When GaI5K4 in I4 is calculated with MACE-MPA-0 (machine-learned potential), the ΔEf is -1.39 eV atom⁻¹. When KRbS in F-43m is calculated with RPA@r2SCAN (remark: doubtful: it includes the strain energy of another functional's geometry), the ΔEf is -1.29 eV atom⁻¹. We ran r²SCAN on ordered W0.5Mo0.5 in Fd-3m and found that its ΔEf is 0.00 eV atom⁻¹. When CuNiSi2Ti in I-4m2 is calculated with LAK (remark: doubtful: it includes the strain energy of another functional's geometry), the ΔEf is -0.40 eV atom⁻¹.